Calculated properties

compound & space group & functional & remark & enthalpy of mixing ΔH$_{mix}$ from the P$\bar{1}$ end members KLi$_4$NbO$_5$ and KLi$_4$TaO$_5$ [meV/atom] \\
\hline
K2Li8TaNbO10 & P1 & MS2 & doubtful: it includes the strain energy of another functional's geometry & -0.067 \\